Calculated properties

With LDA, we obtain for S substituting for O (site 1 of 2) in Ir2CuO6 (P42/mnm) (1 in 24) (remark: doubtful: it includes the strain energy of another functional's geometry) a substitution energy of 2.1 eV. Calculations on the Pb_Sb defect in Ti4C2SbP (P-6m2, #187) (1 in 4) with optB86b-vdW (remark: doubtful: it includes the strain energy of another functional's geometry) yield a substitution energy of 0.4 eV. Calculations on V substituting for Mn in MnPd5S (P4/mmm) (1 in 4) with BLYP (remark: doubtful: it includes the strain energy of another functional's geometry) yield a substitution energy of 0.3 eV. With r2SCAN+rVV10, we obtain for Ti substituting for V (site 3 of 3) in Ta4V3Rh (P4/mmm) (1 in 12) a substitution energy of 0.4 eV. Calculations on Ca substituting for Gd in Mg3Gd (Fm-3m) (1 in 8) with MS0 (remark: not the ground state; doubtful: it includes the strain energy of another functional's geometry) yield a substitution energy of -0.1 eV. Calculations on the Cd_Mg defect in MgIn7 (Fm-3m, #225) (1 in 4) with AM05 (remark: doubtful: it includes the strain energy of another functional's geometry) yield a substitution energy of 0.3 eV. Calculations on the Pb_Ba defect in BaTeS3 (Pnma, #62) (1 in 8) with SCAN+rVV10 (remark: doubtful: it includes the strain energy of another functional's geometry) yield a substitution energy of 4.6 eV. Calculations on the Zn_Ga defect (4-fold site) in Sr2Au4AgGa3 (C222, #21) (1 in 9) with HSE06 (remark: doubtful: it includes the strain energy of another functional's geometry) yield a substitution energy of 0.2 eV.